Calculated properties

crystal & case & theory & substitutional energy [eV] \\
\hline
LiNbO3-type zinc metagermanate & point defect As_Zn, sublattice concentration 1/8 & vdW-DF3-opt1 & 3.13 \\